DFT results

With r2SCAN, we obtain for Gd7Rh3 (space group P63mc) a formation energy from the elements of -0.56 eV atom⁻¹. With r2SCAN, we obtain for Ca2AuSn (space group P4/mmm) a formation energy from the elements of -0.75 eV atom⁻¹. With r2SCAN, we obtain for RuIr5 (space group Cmmm) a formation energy from the elements of -0.04 eV atom⁻¹. Calculations on KLiMgS2 (space group I-4m2) with r2SCAN yield a formation energy from the elements of -1.56 eV atom⁻¹. With r2SCAN, we obtain for BaZr3O4F6 (space group Fm-3m) a formation energy from the elements of -4.00 eV atom⁻¹. With r2SCAN+U, we obtain for AgCuO2 (space group P2/m) a formation energy from the elements of -0.50 eV atom⁻¹. Calculations on Ca2Cu4SbAs3 (space group P-4m2) with r2SCAN yield a formation energy from the elements of -0.53 eV atom⁻¹. Calculations on Sr3BiSe4 (space group I4/mmm) with r2SCAN+rVV10 yield a formation energy from the elements of -1.80 eV atom⁻¹. With r2SCAN, we obtain for Ti6WCo5 (space group Cmmm) a formation energy from the elements of -0.32 eV atom⁻¹. With r2SCAN, we obtain for Ba3Ag2PuO9 (space group P-3m1) a formation energy from the elements of -2.10 eV atom⁻¹. With r2SCAN, we obtain for Mg4Ag3Al (space group P4/mmm) a formation energy from the elements of -0.14 eV atom⁻¹. With r2SCAN+rVV10, we obtain for Cs3LaPu2S6 (space group C2/m) a formation energy from the elements of -2.03 eV atom⁻¹. Calculations on BaRh3Si2 (space group P6/mmm) with r2SCAN yield a formation energy from the elements of -0.86 eV atom⁻¹. Calculations on CaMnIrGe2 (space group I-4m2) with r2SCAN yield a formation energy from the elements of -0.62 eV atom⁻¹. With r2SCAN, we obtain for La2AgIn3 (space group Pmm2) a formation energy from the elements of -0.60 eV atom⁻¹. With r2SCAN, we obtain for AgHg6F12 (space group R-3) a formation energy from the elements of -1.49 eV atom⁻¹. With r2SCAN, we obtain for BaCoZn2Ge (space group P4/mmm) a formation energy from the elements of -0.20 eV atom⁻¹. Calculations on CaFe2C2 (space group Fddd) with r2SCAN yield a formation energy from the elements of -0.02 eV atom⁻¹. With r2SCAN, we obtain for Sc2Sb (space group P4/nmm) a formation energy from the elements of -0.90 eV atom⁻¹. Calculations on La2PdAg3 (space group Pmm2) with r2SCAN yield a formation energy from the elements of -0.43 eV atom⁻¹. With r2SCAN+U, we obtain for CeHfF7 (space group P21) a formation energy from the elements of -4.24 eV atom⁻¹. With r2SCAN, we obtain for ScFe3Ge2 (space group P63/mmc) a formation energy from the elements of -0.31 eV atom⁻¹. With r2SCAN+U+rVV10, we obtain for FrNiCl3 (space group P63/mmc) a formation energy from the elements of -1.58 eV atom⁻¹. Calculations on TmTe2 (space group P4/nmm) with r2SCAN+rVV10 yield a formation energy from the elements of -1.29 eV atom⁻¹. Calculations on CaPd6Bi (space group P4/mmm) with r2SCAN yield a formation energy from the elements of -0.40 eV atom⁻¹. With r2SCAN, we obtain for BaPd2SnSb (space group P4/nmm) a formation energy from the elements of -0.79 eV atom⁻¹. With r2SCAN, we obtain for Sr10Mg5WMo4O30 (space group P-1) a formation energy from the elements of -2.92 eV atom⁻¹. With r2SCAN, we obtain for Ir2Ga9 (space group Pc) a formation energy from the elements of -0.31 eV atom⁻¹. With r2SCAN+rVV10, we obtain for C16H21NO2 (space group P21) a formation energy from the elements of -0.17 eV atom⁻¹. Calculations on Ba2CuZn3Sn4 (space group P-4m2) with r2SCAN yield a formation energy from the elements of -0.43 eV atom⁻¹. With r2SCAN, we obtain for Gd2Ru3Ge5 (space group Ibam) a formation energy from the elements of -0.66 eV atom⁻¹. With r2SCAN+rVV10, we obtain for K3CePu2S6 (space group C2/m) a formation energy from the elements of -2.03 eV atom⁻¹.